Crystal	Symmetry	Method	Formation energy per atom [eV atom⁻¹]
HfRuRhIn	F4̄3m	WC	-0.64
Cd₆S₄SeTe	P3m1	DFT (r2SCAN)	-0.74
Cu5Ga	Cmmm	MACE-MPA-0 (machine-learned potential)	-0.07
SrPtP	P-6m2	RPA@r2SCAN	-1.11
MgAg₂GeS₄	P4̄2m	DFT (r2SCAN)	-0.64
SrPb₃O₄	I4mm	DFT (r2SCAN)	-1.61
SrMg2As2	I4/mmm	DFT (PBEsol)	-0.84
RbPbSbCl6	P312	DFT (PBEsol)	-1.27